Calculated properties

[PBEsol] orthorhombic Zr4N3 (Cmmm): formation energy = -1.74 eV/atom
[MN12-SX] cubic HgGeH6 (Fm-3m): calculated band gap = 0.00 eV
[r2SCAN] trigonal Hf3TiC2S2 (P-3m1): volume = 14.2 Å³/atom
[MGGAC] triclinic C18H14O2S2 (P-1), at 4 GPa (remark: doubtful): hole mass (harmonic mean over directions) = 1.259 m_e